With LAK on r²SCAN geometries, we obtain for an O atom (bonded to 3 Ga and 1 Zn; to 3 Ga without the defect; 3.18 Å from the defect) at an O vacancy holding one H (charge +1; as H on metal; the missing O was bonded to 1 In, 1 Ga and 1 Zn; nearest metals Ga at 1.9 Å, In at 2.1 Å, Zn at 2.2 Å, Ga at 3.5 Å and Zn at 3.6 Å) in In-Ga-Zn oxide (amorphous, 1:4:1 metal atomic ratio) (remark: such values missed their lab check; a learned potential made the glass; the sign means little, as η is near 1) a NQCC C_Q for ¹⁷O of -1.91 MHz.

Calculations on a vacancy on a Ge site near the interface of pseudomorphic Ge on (001) Si (2.2 Å on the Ge side of interface 1, site bonded to 4 Ge atoms) with DFT-HSE06 (remark: one site in one model; this method missed its lab check) yield a Hubbard U of the defect level, U_eff, with q = -1 as the middle charge state of 0.25 eV.

Calculations on a Ga vacancy near the interface of SiO2 on the polar faces of GaN (GaN side of interface 2, the N-face (000-1) of GaN facing SiO2, 1.2 Å in, 4 N neighbours) with DFT-HSE06 (remark: one site in one model; the defect moves or rebonds away from this site; this method missed its lab check) yield an isotropic HFCC (14N) of the atom with the largest spin population, charge state -1 of 16.6 MHz.

Calculations on the point defect In_P in InP (charge +2, spin 1, about C3v symmetry, nucleus: In with 4 In at 2.85 to 3.34 Å, part of the defect and with the most spin) with DD-PBE0 on HSE06 geometries (remark: the ground state is unsure; the isotropic part lacks core polarization) yield an isotropic hyperfine coupling constant a_iso for ¹¹⁵In of -233 MHz and a ¹¹⁵In dipolar hyperfine coupling T (A∥ = A_iso + 2T) of -78.0 MHz.

With rev-vdW-DF2, we obtain for Hf(NH2)(HI)I adsorbed on the Hf/N-terminated HfN(100) surface (remark: some starts fell apart, so it may be short-lived) a sum of net atomic Bader charges over the adsorbate of -0.40 e, a ΔΦ (after minus before adsorption) at one adsorbate per 1.03 nm² of 0.97 eV and a highest-frequency harmonic mode of the adsorbate of 3407 1/cm.

With PBEsol on r²SCAN geometries, we obtain for Cd dissolved in hexagonal NbSi2 in P6222 (chemical-potential range limited by precipitation of the pure elements or by vacancies forming spontaneously, without other compounds as competing phases) (remark: not checked against measurements) a Q_int (equilibrium, Nb-rich, from the most stable site) of 5.18 eV and a Q_int (equilibrium, Si-rich, from the most stable site) of 4.19 eV.

With PBEsol on r²SCAN geometries, we obtain for Be migration by the vacancy mechanism in V2AlC in P63/mmc (on Al's site, paired with a vacancy of Al) (remark: not checked against measurements) a vacancy–solute binding energy, positive for attraction of -0.07 eV.

Calculations on a Zn atom (bonded to 6 O; to 5 O without the defect; 3.45 Å from the defect) at interstitial H (charge -1; as a hydroxyl; nearest metals Ga at 2.3 Å, Zn at 2.5 Å, Zn at 3.0 Å, In at 3.2 Å and Zn at 3.4 Å) in In-Ga-Zn oxide (amorphous, 1:3:2 metal atomic ratio) with HSE06 on r²SCAN geometries (remark: such values missed their lab check; a learned potential made the glass; metals trap two of the electrons, and in HSE06 such forms are almost never as stable as charge +1; the sign means little, as η is near 1) yield a ⁶⁷Zn quadrupole coupling constant (C_Q) of -18.5 MHz.

With r²SCAN molecular dynamics, we obtain for one impact of a neutral 25 eV Ar atom on monoclinic HfO2(-111) after chlorination, with terminal and bridging Cl densities of 2.3 and 6.9 per nm² (incident along the normal, aimed at a point 0.1 Å from the highest Hf atom, on a line that passes 0.10 Å from Hf at the top and 1.27 Å from O 1.5 Å below the top, slab at 0 K, depths below the host's highest atom, negative above it) (remark: the total energy wasn't well conserved; one trajectory, not a mean) an increase in potential energy at t = 516.4 fs of 5.16 eV.

With DD-PBE0 on HSE06 geometries, we obtain for the point defect Zn_C in cubic diamond (C) (charge -1, spin 1/2, about C3v symmetry, nucleus: C with 4 C at 1.53 to 1.54 Å, 3.73 Å from the atom with the most spin, mean of 3 alike) an isotropic ¹³C hyperfine coupling constant of 4.65 MHz, a dipolar part of the ¹³C hyperfine interaction, (A∥ − A_iso)/2 of 1.12 MHz and a ∫(ρ↑ − ρ↓) dV over the atom's Voronoi cell of 0.007 electrons.

Calculations on an O atom (bonded to 1 Ga and 2 Zn; to 1 Ga and 3 Zn without the defect; 3.05 Å from the defect) at an O vacancy holding one H (charge -1; as H on metal; the missing O was bonded to 2 Ga and 2 Zn; nearest metals Ga at 1.6 Å, Ga at 2.1 Å, Zn at 2.4 Å, Zn at 3.3 Å and Zn at 3.4 Å) in a-Ga-Zn-O (cation ratio Ga:Zn = 2:1) with DFT-r2SCAN (remark: not checked against measurements; a learned potential made the glass; metals trap two of the electrons; includes a lasting rearrangement of the glass; without the cell's charged background, about 0.2 eV higher per unit of positive charge; with the core hole its sign may differ) yield an O 1s BE shift (initial state only) vs. mean O BE of the defect-free film of -0.41 eV and an O 1s binding energy shift in the initial-state approximation, relative to the same atom without the defect of -0.39 eV.

Calculations on an O atom (bonded to 1 In, 1 Ga and 1 Zn at 1.87 to 2.14 Å) in In-Ga-Zn oxide (amorphous, 2:3:1 metal atomic ratio) (non-defective cell, melt-quench realization 8) with DFT-r2SCAN (remark: such values missed their lab check; a learned potential made the glass) yield a NQCC C_Q for ¹⁷O of 3.23 MHz and an EFG asymmetry parameter η of 0.87.